First-principles data

Q: What does r2SCAN+rVV10 give for C7H5NSSe (space group P21/c)?
A: The nearest-neighbour bond length d(H–N) is 1.03 angstrom, the nearest-neighbour bond length d(C–H) is 1.08 angstrom, the nearest-neighbour bond length d(C–N) is 1.34 angstrom, the C–C nearest-neighbor distance is 1.39 angstrom, the nearest-neighbour bond length d(C–S) is 1.73 angstrom and the nearest-neighbour bond length d(C–Se) is 1.82 angstrom.

Q: What does r²SCAN give for W5RuIr4 (space group P4/mmm)?
A: The nearest-neighbour bond length d(W–Ru) is 2.73 angstrom and the nearest-neighbour bond length d(W–Ir) is 2.75 angstrom.

Task: estimate the r²SCAN result for Cd4SF6 (space group P42/nmc).
Answer: nearest-neighbour bond length d(Cd–F) 2.26 angstrom and nearest-neighbour bond length d(Cd–S) 2.46 angstrom

Task: estimate the r²SCAN result for La6Ge2C (space group P21/c).
Answer: nearest-neighbour bond length d(La–C) 2.60 angstrom and nearest-neighbour bond length d(La–Ge) 3.10 angstrom

Q: What does r²SCAN give for Na2CuScF7 (space group Pnma)?
A: The nearest-neighbour bond length d(Cu–F) is 1.87 angstrom, the nearest-neighbour bond length d(Sc–F) is 2.00 angstrom and the nearest-neighbour bond length d(Na–F) is 2.27 angstrom.

Task: estimate the r²SCAN result for DyErO2S (space group P3m1).
Answer: nearest-neighbour bond length d(Er–O) 2.24 angstrom, nearest-neighbour bond length d(Dy–O) 2.25 angstrom and nearest-neighbour bond length d(Er–S) 2.85 angstrom

Q: What does r²SCAN give for LaZnInS3 (space group Pnma)?
A: The nearest-neighbour bond length d(Zn–S) is 2.31 angstrom, the nearest-neighbour bond length d(La–S) is 2.90 angstrom and the nearest-neighbour bond length d(In–S) is 2.95 angstrom.

Task: estimate the r²SCAN result for Sr3Pd8In (space group R3m).
Answer: Pd–Pd nearest-neighbor distance 2.71 angstrom, nearest-neighbour bond length d(Sr–Pd) 3.12 angstrom and nearest-neighbour bond length d(Pd–In) 3.13 angstrom

Q: What does r2SCAN+rVV10 give for α-copper(II) phosphinate?
A: The nearest-neighbour bond length d(H–P) is 1.41 angstrom, the nearest-neighbour bond length d(P–O) is 1.52 angstrom and the nearest-neighbour bond length d(Cu–O) is 1.94 angstrom.

Task: estimate the r²SCAN result for Rb3HgNp2O9 (space group P-3m1).
Answer: nearest-neighbour bond length d(Np–O) 1.97 angstrom, nearest-neighbour bond length d(Hg–O) 2.37 angstrom and nearest-neighbour bond length d(Rb–O) 3.02 angstrom

Task: estimate the r²SCAN result for V6CrFe (space group C2/m).
Answer: nearest-neighbour bond length d(V–Cr) 2.53 angstrom, nearest-neighbour bond length d(V–Fe) 2.53 angstrom and V–V nearest-neighbor distance 2.53 angstrom

Q: What does r2SCAN+rVV10 give for C11H17ClPd (space group P-1)?
A: The nearest-neighbour bond length d(C–H) is 1.09 angstrom, the C–C nearest-neighbor distance is 1.39 angstrom, the nearest-neighbour bond length d(Pd–C) is 2.04 angstrom and the nearest-neighbour bond length d(Pd–Cl) is 2.39 angstrom.